{"compound": "Ba3 S6 Sn1 Sr2", "space_group": "C2", "method": "r²SCAN", "calculated min. direct gap [eV]": 2.455}
{"compound": "P1 Pd1 Y1", "space_group": "P6₃/mmc", "method": "PBEsol", "remark": "without LO-TO splitting", "highest phonon wavenumber at q = 0 (without LO–TO splitting) [cm^-1]": 325}
{"compound": "H4 Li2 Pt1", "space_group": "I4/mmm", "method": "HSE06", "E_f [eV/atom]": -0.50}
{"compound": "H1 La1 O1", "space_group": "R-3m", "method": "AM05", "average volume per atom [Å³/atom]": 15.3}
{"compound": "In2 Ni3 Sn1", "space_group": "R32", "method": "SevenNet-l3i5 (machine-learned potential)", "shear modulus (VRH average) [GPa]": 22.98, "aggregate Young's modulus Y (VRH) [GPa]": 64.31, "highest Γ-point phonon frequency of the simulation cell [cm^-1]": 228.5, "energy of mixing ΔE_mix (reference states: NiSn and NiIn, both in space group P63/mmc) [meV atom⁻¹]": -5.502, "isotropic Poisson ratio (VRH)": 0.399, "longitudinal wave speed cL in a polycrystal [km s⁻¹]": 4.080}
{"compound": "Ge1 Li2 S2 Se2 Sr1", "space_group": "C2", "method": "r2SCAN+rVV10", "harmonic average of the effective mass of holes over crystal directions [mₑ]": 0.729}
{"compound": "Se1 Si1 Zr3", "space_group": "Cmcm", "method": "r²SCAN", "E_f [eV/atom]": -0.96}
{"compound": "TaNbPt2Pd8", "space_group": "C2/m", "system": "+1.5% uniaxial strain along [100]", "method": "HSEsol+SOC", "calculated energy band gap [eV]": 0.00}
{"compound": "In2 S1 Se1 Te1", "space_group": "Cc", "method": "SevenNet-l3i5 (machine-learned potential)", "E_f [eV/atom]": -0.46}
{"compound": "CaMgAgEu", "space_group": "F-43m", "method": "HSE06", "remark": "not the ground state", "calculated energy band gap [eV]": 0.00}
{"compound": "Lu3FeSb", "space_group": "Pm-3m", "method": "optB88-vdW", "density of states within about 0.2 eV of the Fermi energy [states/eV per atom]": 1.042, "shear modulus (VRH average) [GPa]": 26.98, "aggregate Young's modulus Y (VRH) [GPa]": 70.87, "isotropic Poisson ratio (VRH)": 0.313, "longitudinal wave speed cL in a polycrystal [km s⁻¹]": 3.253, "isotropic aggregate VS [km s⁻¹]": 1.696}
{"compound": "magnesium sesquicarbide", "space_group": "C2/m", "system": "(100) biaxial strain, ε∥ = +3%, ε⊥ = 0", "method": "HSE06", "min. optical phonon freq. at Γ (imag. as negative) [cm^-1]": 210.3}
{"compound": "MoPtTe4", "space_group": "P-3m1", "method": "rSCAN", "net magnetization [μB/atom]": 0.38}
{"compound": "Se5 Te1 Zn6", "space_group": "P3m1", "method": "r²SCAN", "average volume per atom [Å³/atom]": 23.7}
{"compound": "Hg1 S2 Te1 Zn2", "space_group": "P3m1", "method": "Stillinger-Weber (force field)", "min. optical phonon freq. at Γ (imag. as negative) [cm^-1]": 27.62}
{"compound": "Al3 Ba1 Pt1", "space_group": "I4mm", "method": "MACE-MPA-0 (machine-learned potential)", "average volume per atom [Å³/atom]": 22.3}
{"compound": "B2 Ca1 Te4", "space_group": "Cccm", "method": "HISS+SOC", "calculated min. direct gap [eV]": 0.959}
{"compound": "Ca1 Co3 Ge1 Sn1", "space_group": "P-6m2", "method": "HSE06", "remark": "without LO-TO splitting", "highest phonon wavenumber at q = 0 (without LO–TO splitting) [cm^-1]": 313}
{"compound": "Al3 Ca2 Ga1 Te8", "space_group": "Pm", "method": "evGW0@PBEsol", "calculated energy band gap [eV]": 2.00}
{"compound": "F6 Pb1 Pd1", "space_group": "R-3m", "method": "PBEsol", "average volume per atom [Å³/atom]": 13.3}
{"compound": "Hf1 S3 Se3 Zr2", "space_group": "P3m1", "system": "in the TiZr₂S₃Se₃ lattice", "method": "PBEsol", "calculated min. direct gap [eV]": 1.143}
{"compound": "S1 Se1 Zn2", "space_group": "I-42d", "method": "r²SCAN", "average volume per atom [Å³/atom]": 21.1}
{"compound": "SnC", "space_group": "P42/mnm", "method": "AM05", "average volume per atom [Å³/atom]": 17.1}
{"compound": "MnFe2Si3", "space_group": "Cmmm", "method": "PBEsol+DMFT", "long-time d-shell moment in the paramagnet (maximum over sites) [μB]": 1.505, "highest instantaneous on-site magnetic moment of the d electrons [μB]": 2.306}
{"compound": "ScPt2Cd", "space_group": "I-4m2", "method": "LDA", "density of states within about 0.2 eV of the Fermi energy [states/eV per atom]": 0.351, "average band velocity magnitude at EF [10⁵ m/s]": 5.562}
{"compound": "Rh1 Sb1", "space_group": "P6₃/mmc", "method": "BEEF-vdW", "min. optical phonon freq. at Γ (imag. as negative) [cm^-1]": 93.10}
{"compound": "NaAlSiO4", "space_group": "I-4", "method": "SCAN+rVV10", "E_f [eV/atom]": -3.06, "experiment": "NaAlSiO4 (nepheline, P63): formation enthalpy -2092.1 kJ/mol (298.15 K)"}
{"compound": "Cl4 Rb1 S1 Ta1", "space_group": "C2", "system": "-1% isotropic strain within the (010) plane", "method": "r²SCAN", "average volume per atom [Å³/atom]": 28.8}
{"compound": "Cl4 Cs2 F2 Ge1", "space_group": "I4/mmm", "system": "+2% isotropic strain within the (001) plane", "method": "LDA", "energy difference ΔE with respect to the unstrained lattice [meV atom⁻¹]": 1.474, "mean in-plane stress (negative in compression) [GPa]": 0.428}
{"compound": "Ti3Mo3Ge2Si", "space_group": "P-62m", "system": "+1% uniaxial strain along [0001]", "method": "LDA", "density of states within about 0.2 eV of the Fermi energy [states/eV per atom]": 0.889}
{"compound": "Ag4AuSn", "space_group": "C2", "system": "-3.6% uniaxial strain along [001], other dimensions held", "method": "LDA", "density of states within about 0.2 eV of the Fermi energy [states/eV per atom]": 0.256, "uniaxial stress (tension positive) [GPa]": -7.842}
{"compound": "H1 I2 Na1", "space_group": "I4/mcm", "method": "SevenNet-0 (machine-learned potential)", "E_f [eV/atom]": -0.64}